Computed values

Crystal & System & Method & Remark & Result \\
\hline
gas-phase reaction ZrCl3Br → ZrCl2Br + Cl & - & ωB97M-V//PBE0-D3(BJ) & not checked against measurements & bond dissociation energy at 298 K (as an enthalpy) 471.9 kJ mol⁻¹; Gibbs free energy of reaction at 298 K and 1 bar 430 kJ mol⁻¹; Gibbs free energy of reaction at 500 K and 1 bar 401 kJ mol⁻¹; Gibbs free energy of reaction at 700 K and 1 bar 372 kJ mol⁻¹ \\
gas-phase reaction NbCl5 → NbCl4 + Cl & - & ωB97M(2)//PBE0-D3(BJ) & not checked against measurements & bond dissociation energy at 298 K (as an enthalpy) 281.7 kJ mol⁻¹ \\
gas-phase reaction SiEtCl3 → SiCl3 + Et & - & ωB97M(2)//PBE0-D3(BJ) & - & bond dissociation energy at 298 K (as an enthalpy) 387.7 kJ mol⁻¹ \\
gas-phase reaction La(nPr)3 → La(nPr)2 + nPr & - & CCSD(T)//PBE0-D3(BJ) & not checked against measurements & bond dissociation energy at 298 K (as an enthalpy) 273.1 kJ mol⁻¹ \\
gas-phase reaction P(NEt2)3 → P(NEt2)2 + NEt2 & - & ωB97M-V//PBE0-D3(BJ) & not checked against measurements & bond dissociation energy at 298 K (as an enthalpy) 281.4 kJ mol⁻¹; Gibbs free energy of reaction at 298 K and 1 bar 214 kJ mol⁻¹; Gibbs free energy of reaction at 500 K and 1 bar 168 kJ mol⁻¹; Gibbs free energy of reaction at 700 K and 1 bar 123 kJ mol⁻¹ \\
the gas-phase reaction ScCp2(OH) → ScCp2 + OH & - & ωB97M-V//PBE0-D3(BJ) & not checked against measurements & bond dissociation energy at 298 K (as an enthalpy) 481.0 kJ mol⁻¹; Gibbs free energy of reaction at 298 K and 1 bar 435 kJ mol⁻¹; Gibbs free energy of reaction at 500 K and 1 bar 405 kJ mol⁻¹; Gibbs free energy of reaction at 700 K and 1 bar 375 kJ mol⁻¹ \\
the gas-phase reaction MoO2Cl2(PMe3) → MoO2Cl2 + PMe3 & - & CCSD(T)//PBE0-D3(BJ) & - & bond dissociation energy at 298 K (as an enthalpy) 101.3 kJ mol⁻¹ \\
gas-phase reaction SnMe3 → SnMe2 + Me & - & ωB97M-V//PBE0-D3(BJ) & - & bond dissociation energy at 298 K (as an enthalpy) 168.3 kJ mol⁻¹; Gibbs free energy of reaction at 298 K and 1 bar 125 kJ mol⁻¹; Gibbs free energy of reaction at 500 K and 1 bar 94 kJ mol⁻¹; Gibbs free energy of reaction at 700 K and 1 bar 63 kJ mol⁻¹ \\
gas-phase reaction Nb(SiMe3)Cl4 → NbCl4 + SiMe3 & - & ωB97M(2)//PBE0-D3(BJ) & not checked against measurements & bond dissociation energy at 298 K (as an enthalpy) 165.0 kJ mol⁻¹ \\
gas-phase reaction Ta(NtBu)I3 → Ta(NtBu)I2 + I & - & r2SCAN-D4//PBE0-D3(BJ) & - & bond dissociation energy at 298 K (as an enthalpy) 331.5 kJ mol⁻¹ \\
gas-phase reaction Rh(Me-amd)(C2H4)2 → Rh(Me-amd)(C2H4) + C2H4 & Me-amd: N,N'-dimethylacetamidinato & r2SCAN-D4//PBE0-D3(BJ) & not checked against measurements & bond dissociation energy at 298 K (as an enthalpy) 176.5 kJ mol⁻¹ \\
gas-phase reaction AsH2(OSiMe3) → AsH2 + OSiMe3 & - & ωB97M(2)//PBE0-D3(BJ) & not checked against measurements & bond dissociation energy at 298 K (as an enthalpy) 341.5 kJ mol⁻¹ \\
gas-phase reaction InMe2(iPr-amd) → InMe2 + iPr-amd & iPr-amd: N,N'-diisopropylacetamidinato & CCSD(T)//PBE0-D3(BJ) & not checked against measurements & bond dissociation energy at 298 K (as an enthalpy) 370.9 kJ mol⁻¹ \\
the gas-phase reaction BCl3(AsH3) → BCl3 + AsH3 & - & ωB97M(2)//PBE0-D3(BJ) & this method missed its lab check & bond dissociation energy at 298 K (as an enthalpy) -4.6 kJ mol⁻¹ \\
gas-phase reaction AsMe2(iBu) → AsMe2 + iBu & - & r2SCAN-D4//PBE0-D3(BJ) & - & bond dissociation energy at 298 K (as an enthalpy) 238.5 kJ mol⁻¹ \\
gas-phase reaction Ga(iPr-fmd)3 → Ga(iPr-fmd)2 + iPr-fmd & iPr-fmd: N,N'-diisopropylformamidinato & PBE0-D3(BJ) & not checked against measurements & bond dissociation energy at 298 K (as an enthalpy) 349.1 kJ mol⁻¹; reaction entropy at 298 K and 1 bar 248 J/(mol K) \\
the gas-phase reaction WCl2(OiPr)4 → WCl2(OiPr)3 + OiPr & - & PBE0-D3(BJ) & not checked against measurements & bond dissociation energy at 298 K (as an enthalpy) 308.2 kJ mol⁻¹; reaction entropy at 298 K and 1 bar 207 J/(mol K) \\
the gas-phase reaction Si(NMe2)3(NEt2) → Si(NMe2)3 + NEt2 & - & r2SCAN-D4//PBE0-D3(BJ) & not checked against measurements & bond dissociation energy at 298 K (as an enthalpy) 367.1 kJ mol⁻¹ \\
gas-phase reaction Ti(OMe)4(AsH3) → Ti(OMe)4 + AsH3 & - & ωB97M-V//PBE0-D3(BJ) & not checked against measurements; a ligand is only loosely held & bond dissociation energy at 298 K (as an enthalpy) 11.0 kJ mol⁻¹; Gibbs free energy of reaction at 298 K and 1 bar -23 kJ mol⁻¹; Gibbs free energy of reaction at 500 K and 1 bar -49 kJ mol⁻¹; Gibbs free energy of reaction at 700 K and 1 bar -75 kJ mol⁻¹ \\
the gas-phase reaction InMe2(NH2) → InMe2 + NH2 & - & ωB97M-V//PBE0-D3(BJ) & not checked against measurements & bond dissociation energy at 298 K (as an enthalpy) 324.4 kJ mol⁻¹; Gibbs free energy of reaction at 298 K and 1 bar 278 kJ mol⁻¹; Gibbs free energy of reaction at 500 K and 1 bar 246 kJ mol⁻¹; Gibbs free energy of reaction at 700 K and 1 bar 214 kJ mol⁻¹ \\
gas-phase reaction BCl2(NMe2) → BCl(NMe2) + Cl & - & ωB97M(2)//PBE0-D3(BJ) & not checked against measurements & bond dissociation energy at 298 K (as an enthalpy) 503.6 kJ mol⁻¹ \\
gas-phase reaction Ta(NEt)Br3 → Ta(NEt)Br2 + Br & - & r2SCAN-D4//PBE0-D3(BJ) & - & bond dissociation energy at 298 K (as an enthalpy) 411.3 kJ mol⁻¹ \\
gas-phase reaction AlCpCl2 → AlCl2 + Cp & - & r2SCAN-D4//PBE0-D3(BJ) & not checked against measurements & bond dissociation energy at 298 K (as an enthalpy) 319.6 kJ mol⁻¹ \\
gas-phase reaction MgCpBr → MgCp + Br & - & ωB97M(2)//PBE0-D3(BJ) & not checked against measurements & bond dissociation energy at 298 K (as an enthalpy) 406.0 kJ mol⁻¹ \\